At the DFT (r2SCAN) level, Si(001)/CoSi2(001) heterointerface having a half plane of Co atoms, with As atoms occupying Si sites (2D concentration of 1.69×10¹⁴ atoms per cm²) (remark: a nearly equal site gives another shift; the contact is strongly strained; an idealized interface; this method failed its lab check) shows a relative energy E_rel on an interior Si lattice site (main interface site taken as zero) of 0.71 eV, an energy change on moving the dopant from the main interface site to the Si lattice site in the seventh atomic layer on the Si side of 0.60 eV, a substitutional impurity energy in the third atomic plane of silicon, referenced to the principal interface site of 0.19 eV, an E(Si site, 2nd atomic layer of Si) − E(main interface site) of 0.06 eV, a ΔE(X_Si, interface) vs. main interface site of 0.24 eV and a relative energy E_rel on a lattice site in the 1st atomic plane of Si (main interface site taken as zero) of 0.00 eV.